Computed values

YScCSe in No. 160, (11-20) surface plane, 5.4 Å thin film by PET-OMat-S (machine-learned potential) => surface energy γ 1.2 J/m2
Rb2PdO2 in Cmc21, (010) surface, 22.3 Å film by HSE => surface energy γ 0.6 J/m2
palladium zirconium arsenide (PdZrAs2) in No. 129, (100) surface plane, 13.5 Å thin film by HSE (remark: doubtful: it includes the strain energy of another functional's geometry) => surface energy γ 1.3 J/m2
HfTa4Si3 in I4/mcm, (101) surface, 11.3 Å film by HSE12s (remark: doubtful: it includes the strain energy of another functional's geometry) => surface energy γ 2.1 J/m2
Rb2VCl3F in No. 71, (100) surface plane, 4.2 Å thin film by r²SCAN (remark: not the ground state) => surface energy γ 0.3 J/m2
BaIr2In5 in Immm, (100) surface, 10.9 Å film by r2SCAN+SOC (remark: doubtful: it includes the strain energy of another functional's geometry) => surface energy γ 0.9 J/m2
Ba3Se2Po in P-3m1, (10-10) surface, 12.3 Å film by PET-MAD-S 1.6+D3(BJ) (machine-learned potential) => surface energy γ 0.9 J/m2
PtGeTe in No. 198, (001) surface plane, 15.6 Å thin film by DFT-LDA (remark: doubtful: it includes the strain energy of another functional's geometry) => surface energy γ 1.0 J/m2
SrNi2Si2N in No. 139, (100) surface plane, 9.5 Å thin film by vdW-DF2 (remark: doubtful: it includes the strain energy of another functional's geometry) => surface energy γ 1.2 J/m2
LaAu4 intermetallic in No. 139, (001) surface plane, 9.7 Å thin film by GGA-PBEsol => surface energy γ 0.9 J/m2
ruthenium diselenide in No. 205, (001) surface plane, 6.0 Å thin film by PET-MAD-S 1.6 (machine-learned potential) => surface energy γ 1.1 J/m2
CaRhGeSi2 in No. 107, (100) surface plane, 8.3 Å thin film by PET-OMAD-S (machine-learned potential) => surface energy γ 1.0 J/m2
LiC2HO2 in P-1, (010) surface, 9.4 Å film by CHGNet 0.3.0+D3(BJ) (machine-learned potential) => surface energy γ 0.4 J/m2
trinickel aluminide in No. 59, (100) surface plane, 8.1 Å thin film by PET-OMat-S (machine-learned potential) => surface energy γ 1.9 J/m2
ThIrAl intermetallic in No. 189, (10-10) surface plane, 6.2 Å thin film by GGA-PBEsol => surface energy γ 1.7 J/m2
CuSbSe in No. 31, (100) surface plane, 9.6 Å thin film by vdW-DF-cx (remark: doubtful: it includes the strain energy of another functional's geometry) => surface energy γ 0.8 J/m2
ZnGa4As4S in No. 160, (11-20) surface plane, 7.9 Å thin film by optB86b-vdW (remark: doubtful: it includes the strain energy of another functional's geometry) => surface energy γ 0.7 J/m2
Hf4IrAu intermetallic in No. 123, (110) surface plane, 9.1 Å thin film by SevenNet-0 (machine-learned potential) => surface energy γ 1.5 J/m2
yttrium palladium selenide (Y2PdSe) in No. 166, (11-20) surface plane, 7.9 Å thin film by r²SCAN => surface energy γ 1.0 J/m2
Al2SbBi in I-42d, (110) surface, 13.3 Å film by r²SCAN => surface energy γ 0.6 J/m2
Pd2NiAu intermetallic in No. 166, (10-10) surface plane, 5.6 Å thin film by HSE (remark: doubtful: it includes the strain energy of another functional's geometry) => surface energy γ 1.5 J/m2
MoPtNi2 intermetallic in No. 119, (100) surface plane, 3.6 Å thin film by HSE (remark: doubtful: it includes the strain energy of another functional's geometry) => surface energy γ 2.6 J/m2
RuIr2NiAl4 intermetallic in No. 99, (110) surface plane, 4.2 Å thin film by MACE-MPA-0 (machine-learned potential) => surface energy γ 2.1 J/m2
SrY2F8 in C2, (001) surface, 5.1 Å film by DFT-LDA (remark: doubtful: it includes the strain energy of another functional's geometry) => surface energy γ 0.7 J/m2
MgLaRhSi2 in I-4m2, (100) surface, 8.2 Å film by vdW-DF-cx (remark: doubtful: it includes the strain energy of another functional's geometry) => surface energy γ 1.7 J/m2
bismuth oxysulfide in No. 58, (001) surface plane, 9.5 Å thin film by HSE => surface energy γ 0.6 J/m2
Ag4Cu in P4/nmm, (110) surface, 8.1 Å film by AM05 (remark: doubtful: it includes the strain energy of another functional's geometry) => surface energy γ 1.2 J/m2
Pd3Cu in P63/mmc, (0001) surface, 6.7 Å film by r²SCAN => surface energy γ 1.5 J/m2
Y2ZrRh3 intermetallic in No. 164, (10-10) surface plane, 12.2 Å thin film by HSE (remark: doubtful: it includes the strain energy of another functional's geometry) => surface energy γ 1.3 J/m2
ZrAuGa intermetallic in No. 186, (11-20) surface plane, 4.4 Å thin film by AM05 (remark: doubtful: it includes the strain energy of another functional's geometry) => surface energy γ 1.7 J/m2
tantalum indium selenide (Ta3In2Se6) in No. 155, (10-11) surface plane, 5.0 Å thin film by GGA-PBEsol => surface energy γ 0.9 J/m2
Y6Au5Sn intermetallic in No. 65, (010) surface plane, 15.2 Å thin film by GGA-PBEsol => surface energy γ 1.0 J/m2